rSCAN predicts that K2NiF4-type potassium tetrafluoromanganate(II) has a calculated band gap of 2.13 eV.
GW (G0W0 from PBE) gives HfN (hafnium nitride) in P6_3/mmc ([0001] axis strained uniaxially by -2.25%) (remark: doubtful) a mean Fermi velocity of 7.430 10⁵ m/s.